When Bi2MnTeO8 (C2/m) is calculated with r2SCAN+U, the bismuth 6s density of states at the Fermi energy per eV per bismuth atom is 0.17, the bismuth 6p density of states at the Fermi energy per eV per bismuth atom is 0.014, the manganese 3d density of states at the Fermi energy per eV per manganese atom is 0.053, the tellurium 5s density of states at the Fermi energy per eV per tellurium atom is 0.002, the tellurium 5p density of states at the Fermi energy per eV per tellurium atom is 0.013 and the oxygen 2p density of states at the Fermi energy per eV per oxygen atom is 0.13.
We ran r2SCAN meta-GGA on TiVPt2 (P4/mmm) and found that its titanium 3d density of states at the Fermi energy per eV per titanium atom is 0.73, its vanadium 3d density of states at the Fermi energy per eV per vanadium atom is 1.11 and its platinum 5d density of states at the Fermi energy per eV per platinum atom is 0.19.
When CuCr4RhSe8 (F-43m) is calculated with r2SCAN meta-GGA, the copper 3d density of states at the Fermi energy per eV per copper atom is 0.12, the chromium 3d density of states at the Fermi energy per eV per chromium atom is 0.14, the rhodium 4d density of states at the Fermi energy per eV per rhodium atom is 1.03 and the selenium 4p density of states at the Fermi energy per eV per selenium atom is 0.26.
We ran r2SCAN meta-GGA on Zr3CoP2 (P21/m) and found that its zirconium 4d density of states at the Fermi energy per eV per zirconium atom is 0.54, its cobalt 3d density of states at the Fermi energy per eV per cobalt atom is 0.74 and its phosphorus 3p density of states at the Fermi energy per eV per phosphorus atom is 0.071.
We ran r2SCAN meta-GGA on LaYCo8B2 (P6/mmm) and found that its lanthanum 5d density of states at the Fermi energy per eV per lanthanum atom is 0.29, its lanthanum 4f density of states at the Fermi energy per eV per lanthanum atom is 0.058, its yttrium 4d density of states at the Fermi energy per eV per yttrium atom is 0.17, its cobalt 3d density of states at the Fermi energy per eV per cobalt atom is 0.57 and its boron 2p density of states at the Fermi energy per eV per boron atom is 0.18.
We ran r2SCAN meta-GGA on CeGa6 (P4/nbm) and found that its cerium 5d density of states at the Fermi energy per eV per cerium atom is 0.24, its cerium 4f density of states at the Fermi energy per eV per cerium atom is 0.34, its gallium 4s density of states at the Fermi energy per eV per gallium atom is 0.024 and its gallium 4p density of states at the Fermi energy per eV per gallium atom is 0.075.
When Sr6AuZn (I4/mmm) is calculated with r2SCAN meta-GGA, the strontium 4d density of states at the Fermi energy per eV per strontium atom is 0.54, the gold 5d density of states at the Fermi energy per eV per gold atom is 0.054 and the zinc 3d density of states at the Fermi energy per eV per zinc atom is 0.005.
When ordered Ba0.5Sr1.5Zn (P4mm) is calculated with r2SCAN meta-GGA, the barium 5d density of states at the Fermi energy per eV per barium atom is 0.70, the strontium 4d density of states at the Fermi energy per eV per strontium atom is 0.59 and the zinc 3d density of states at the Fermi energy per eV per zinc atom is 0.005.
When Ca4C3S (R3m) is calculated with r2SCAN+rVV10, the calcium 3d density of states at the Fermi energy per eV per calcium atom is 0.079, the carbon 2p density of states at the Fermi energy per eV per carbon atom is 0.009 and the sulfur 3p density of states at the Fermi energy per eV per sulfur atom is 0.002.
When YbRh3C (Pm-3m) is calculated with r2SCAN meta-GGA, the ytterbium 5d density of states at the Fermi energy per eV per ytterbium atom is 0.054, the ytterbium 4f density of states at the Fermi energy per eV per ytterbium atom is 4.29, the rhodium 4d density of states at the Fermi energy per eV per rhodium atom is 0.91 and the carbon 2p density of states at the Fermi energy per eV per carbon atom is 0.028.
When Ce3Ir2B2N3 (I4/mmm) is calculated with r2SCAN meta-GGA, the cerium 5d density of states at the Fermi energy per eV per cerium atom is 0.21, the cerium 4f density of states at the Fermi energy per eV per cerium atom is 1.25, the iridium 5d density of states at the Fermi energy per eV per iridium atom is 0.28, the boron 2p density of states at the Fermi energy per eV per boron atom is 0.099 and the nitrogen 2p density of states at the Fermi energy per eV per nitrogen atom is 0.035.
When GdCo5 (P6/mmm) is calculated with r2SCAN meta-GGA, the gadolinium 5d density of states at the Fermi energy per eV per gadolinium atom is 0.37, the gadolinium 4f density of states at the Fermi energy per eV per gadolinium atom is 0.017 and the cobalt 3d density of states at the Fermi energy per eV per cobalt atom is 0.85.